DFT results

When CaFeC$_2$ (Amm2, no. 38) is calculated with r2SCAN, the theoretical minimum direct band gap is 0.62 eV.